Simulation summary

Formula & Symmetry & Theory & Density [g/cm³] & Decomposition energy ΔEd (compound minus competing phases) [meV/atom] & E_coh [eV/atom] \\
\hline
LaLuAl2O6 & #11 & DFT-r2SCAN & 7.33 & 51 & 6.81 \\
Cs2HfSe2S & Cmcm & r²SCAN+rVV10 & 4.93 & 37 & 4.44 \\